First-principles data

[DFT (r2SCAN)] TaGaCa2O6 (C2/m, monoclinic): magnitude of e²qQ/h at the Ga site = 3.79 MHz, highest pure quadrupole resonance frequency of gallium = 2.18 MHz, Vzz at the Ta nucleus = 4.37 ×10²¹ V/m², EFG asymmetry (Ta) = 0.98, magnitude of e²qQ/h at the Ta site = 335 MHz, highest pure quadrupole resonance frequency of tantalum = 64.2 MHz